Li2Sc2ZrSe6 in C2/m by r2SCAN meta-GGA → density of states effective mass for electrons 1.5 m₀, conduction-band effective DOS at 300 K 4.8e+19 cm^-3, splitting between the lowest and second-lowest conduction bands 0.30 eV, hole eff. mass 0.51 m₀, valence-band density-of-states effective mass 1.1 m₀, valence band effective density of states N$_v$ at 300 K 3e+19 cm^-3
Bi4MgO8 in P-1 by r2SCAN meta-GGA → density of states effective mass for electrons 1.6 m₀, conduction-band effective DOS at 300 K 5.2e+19 cm^-3, splitting between the lowest and second-lowest conduction bands 1.71 eV, hole eff. mass 1.8 m₀, valence-band density-of-states effective mass 2.7 m₀, valence band effective density of states N$_v$ at 300 K 1.1e+20 cm^-3
BaCoNa$_2$O$_8$V$_2$ in #147 by r2SCAN+U → density of states effective mass for electrons 2.1 m₀, conduction-band effective DOS at 300 K 7.6e+19 cm^-3, splitting between the lowest CB and the next like-spin CB 0.45 eV, energy offset to the CBM of the other spin channel 0.45 eV, hole eff. mass 3.8 m₀, valence-band density-of-states effective mass 2.5 m₀
Br$_2$TeTl$_4$ in #122 by r2SCAN+rVV10 → density of states effective mass for electrons 0.70 m₀, conduction-band effective DOS at 300 K 1.5e+19 cm^-3, splitting between the lowest and second-lowest conduction bands 0.60 eV, hole eff. mass 1.3 m₀, valence-band density-of-states effective mass 3.2 m₀, valence band effective density of states N$_v$ at 300 K 1.4e+20 cm^-3